Simulation summary

[r2SCAN] tetragonal SrMoFe (P4/nmm): net magnetic moment μ = 0.00 μ_B/atom
[r2SCAN+rVV10] trigonal Pt2In2Te5 (P-3): net magnetic moment μ = 0.00 μ_B/atom
[r2SCAN+rVV10] ZnSi2O5 (P21): net magnetic moment μ = 0.00 μ_B/atom
[r2SCAN] BaSn2O5 (Pbam): net magnetic moment μ = 0.00 μ_B/atom